First-principles data

[SevenNet-0 (machine-learned potential)] SnNbO4 (No. 65) (remark: without LO-TO splitting): highest-frequency Γ mode without LO–TO splitting = 653 1/cm
[DFT-r2SCAN] Ti2NbO6 (No. 21) (remark: doubtful: it includes the strain energy of another functional's geometry): ΔE_f = -2.90 eV/atom
[SevenNet-0 (machine-learned potential)] MoW2ZrN4 (No. 10) (remark: without LO-TO splitting): highest-frequency Γ mode without LO–TO splitting = 653 1/cm
[DFT-PBEsol] Ni3Co4Fe7 (No. 6), strained +1.5% in shear between [001] and [010]: net magnetic moment μ = 1.82 Bohr magnetons per atom